Calculated properties

## (0001) ilmenite CdSnO₃ surface, 15.0 Å film
PBEsol results
ionisation energy: 6.41 eV

## (100) tetragonal Pb₂SSe surface (space group P4/nmm), 8.6 Å film
PBE results
ionisation energy: 4.52 eV

## (110) tetragonal YScN₂ surface (space group P4/mmm), 14.2 Å film
HSE06 results
ionisation energy: 3.77 eV

## arsenolamprite (As), 2D form, 5 layers
r2SCAN+D4 results
ionisation energy: 4.47 eV

## α-SnO, 2D form, 4 layers
r2SCAN results
ionisation energy: 4.33 eV
measured: SnO (P4/nmm): ionisation energy 4.65 eV (film, p-type, measured in air, photoelectron spectroscopy in air)

## (112̄0) rhombohedral InGaNAs surface (space group R3m), 3.7 Å film
r2SCAN+D3(BJ) results
ionisation energy: 5.44 eV

## (112̄0) trigonal InGaPAs surface (space group P3m1), 4.1 Å film
PBEsol results
ionisation energy: 5.58 eV

## (010) monoclinic InAl₂GaAs₃Sb surface (space group Cm), 8.3 Å film
PBE0@PBE results
ionisation energy: 5.74 eV

## (001) monoclinic CsBSe₃ surface (space group P2₁/c), 11.8 Å film
PBEsol results
ionisation energy: 4.63 eV

## BeZnSnGeP4 (space group I-4), (100) surface, 8.1 Å film
r2SCAN results
ionisation energy: 5.15 eV

## (112̄0) trigonal Mg₂SSe surface (space group P3m1), 8.3 Å film
r2SCAN+D3(BJ) results
ionisation energy: 6.68 eV

## (110) zinc-blende GaAs surface, 16.0 Å film
revPBE results
ionisation energy: 4.80 eV
measured: ionisation energy 5.47 eV (single crystal, (110) face, cleaved surface, photoelectric yield spectra)

## (010) monoclinic TaVO₅ surface (space group P2₁/m), 3.7 Å film
HSE06 results
ionisation energy: 7.93 eV

## (100) rutile SnO₂ surface (space group P4₂/mnm), 7.2 Å film
HSE06@PBE results
ionisation energy: 9.17 eV
measured: SnO2 (P42/mnm): ionisation energy 7.9 eV

## WSeTe, 2D form
PBE results
ionisation energy: 4.74 eV

## (100) monoclinic ScGaO₃ surface (space group C2/m), 18.8 Å film
PBE results
ionisation energy: 6.49 eV

## (100) tetragonal BiCuSeO surface (space group P4/nmm), 7.8 Å film
LDA results
ionisation energy: 4.52 eV

## (010) monoclinic FeTeS surface (space group P2₁/c), 5.9 Å film
PBE results
remark: doubtful
ionisation energy: 4.68 eV

## (110) zinc-blende AlAs surface (space group F4̄3m), 6.0 Å film
HSE06 results
ionisation energy: 5.80 eV
measured: AlAs (F-43m): ionisation energy 6 eV

## (112̄0) rhombohedral Pb₄SnS₂Te₃ surface (space group R3̄m), 8.8 Å film
HSE03 results
ionisation energy: 4.92 eV

## (100) monoclinic Cu₃In₂AlO₆ surface (space group C2/m), 5.1 Å film
RPBE results
ionisation energy: 5.22 eV

## Cd2HgSSe2 (space group Imm2), (100) surface, 8.5 Å film
PBEsol results
ionisation energy: 5.65 eV

## (110) tetragonal LaOBiTe₂ surface (space group P4/nmm), 4.2 Å film
r2SCAN+D4 results
remark: doubtful: the cells may differ in a second way, such as a distortion that only some of them made, so their differences needn't come from the stated change
ionisation energy: 4.96 eV

## (001) monoclinic YNbO₄ surface (space group P2/c), 10.5 Å film
AM05 results
ionisation energy: 6.93 eV